Computed values

r²SCAN+D3(BJ) predicts that YBrClI (P-1) (+1% uniaxial strain along [010]) has a longest Cl–X distance (X = first-shell neighbor) of 3.456 Å and a mean lateral strain ε_lat of -0.461 %.

optPBE-vdW gives BaSrPbF₆ (Imm2) a computed VBM–CBM gap of 5.00 eV.

vdW-DF-C09 gives BaLaAlO₄ (Imma) a directionally averaged hole effective mass (harmonic mean) of 1.674 mₑ.

HSE gives ZnInAsSe (R3m) (biaxial ε_∥ = +1.5%, (0001) plane) an out-of-plane strain normal to (0001) of -0.882 %.